First-principles data

pristine AlN(11-20), neutral Sc atom on Al's site, cell area 1.07 nm² by rev-vdW-DF2//r2SCAN+rVV10 (remark: r2SCAN+rVV10 missed its lab check) → fifth-to-first-layer segregation energy, negative if favourable -1.21 eV, segregation energy from the fifth atomic layer to the second atomic layer (negative if favourable) -0.14 eV, ΔE<sub>seg</sub> from layer 5 to layer 3 (negative = favourable) -0.08 eV, segregation energy from the fifth atomic layer to the fourth atomic layer (negative if favourable) 0.03 eV